- Ga₄CuNa₃Si₈O₂₄ in P2: DFT (r2SCAN) bulk elastic modulus 132 GPa
- Bi₇La₇NaIO₃₂ in P2: DFT (r2SCAN) bulk elastic modulus 107 GPa
- KSc3Ta2W2O16 in P2/c: DFT (r2SCAN) bulk elastic modulus 121 GPa
- Zn8Ge3SiO16 in P-4: DFT (r2SCAN) bulk elastic modulus 131 GPa
- InHgNi₆ in P6̄m2: r²SCAN+rVV10 bulk elastic modulus 173 GPa
- Hf4Co7Sn4 in P-43m: DFT (r2SCAN) bulk elastic modulus 159 GPa
- ZnPd₂Mg in I4/mmm: DFT (r2SCAN) bulk elastic modulus 131 GPa
- BaCsI₃ in Pnma: DFT (r2SCAN) bulk elastic modulus 11 GPa
- V₃LiO₄ in Pm3̄m: DFT (r2SCAN) bulk elastic modulus 195 GPa
- Ti₉N₁₀ in Cmmm: DFT (r2SCAN) bulk elastic modulus 275 GPa
- TlHg₄K₇Te₄ in P4̄3m: r²SCAN+rVV10 bulk elastic modulus 20 GPa
- Ir₂ScSi₂ in I4/mmm: DFT (r2SCAN) bulk elastic modulus 201 GPa
- Cd₂Pd₅Th in Pbam: DFT (r2SCAN) bulk elastic modulus 123 GPa
- KCuO2 in Cmcm: DFT (r2SCAN) bulk elastic modulus 41 GPa
- In₄AsP₃ in Amm2: r²SCAN+rVV10 bulk elastic modulus 68 GPa
- SiAsSe in P2₁/c: r²SCAN+rVV10 bulk elastic modulus 29 GPa
- AgIrO3 in P-1: DFT (r2SCAN) bulk elastic modulus 95 GPa
- Ru₅Hf₄Si in P4/mmm: DFT (r2SCAN) bulk elastic modulus 219 GPa
- CaSmPt2 in Amm2: DFT (r2SCAN) bulk elastic modulus 87 GPa
- Ba4Mn4CrO3(PO4)(P2O7)3 in P1: r²SCAN+U bulk elastic modulus 56 GPa
- Au₄Mg₂Eu in I4/mmm: DFT (r2SCAN) bulk elastic modulus 85 GPa
- GaRh₆Mg₄P₆ in Im3̄m: DFT (PBEsol) bulk elastic modulus 132 GPa
- AlBeNd₃Se₃S₄ in P6₃mc: DFT (r2SCAN) bulk elastic modulus 63 GPa
- Zr₂LuTlO₆ in R3̄: DFT (r2SCAN) bulk elastic modulus 59 GPa
- In4S3Cl3 in P-31m: r²SCAN+rVV10 bulk elastic modulus 22 GPa
- Al₂Rb₃AsSe₃ in Pnma: r²SCAN+rVV10 bulk elastic modulus 22 GPa
- CdGa2Al2SiSb6 in I-42d: r²SCAN+rVV10 bulk elastic modulus 55 GPa
- GaPdNd in Pnma: DFT (r2SCAN) bulk elastic modulus 92 GPa
- Zr₂Hf₂N₅H in C2: DFT (PBEsol) bulk elastic modulus 221 GPa
- Ta₄Hf₂C₅ in C2/c: DFT (r2SCAN) bulk elastic modulus 255 GPa
- TiSc₂N₃ in P3̄m1: DFT (r2SCAN) bulk elastic modulus 240 GPa
- InNi₄Yb in F4̄3m: DFT (r2SCAN) bulk elastic modulus 143 GPa